Calculated properties

Calculations on the C-Sc pair (Cᵢ–Sc_Si) in 4H-silicon carbide (k configuration on the Si sublattice, M(q = +3) = 0 μ_B, M(q = +2) = 1 μ_B) with HSE06 hybrid DFT (remark: the same atoms are lower as another defect; one charge is never the lowest (negative U); an unsure charge correction; such values missed their lab check) yield a relaxation energy (charge +3, from the geometry of charge +2) of 0.51 eV, a Huang Rhys factor (charge +3, from the geometry of charge +2) of 7.0, an effective phonon energy (charge +3, along the +3/+2 configuration coordinate) of 67 meV, a relaxation energy (charge +2, from the geometry of charge +3) of 0.51 eV, a Huang Rhys factor (charge +2, from the geometry of charge +3) of 7.0 and an effective phonon energy (charge +2, along the +3/+2 configuration coordinate) of 68 meV.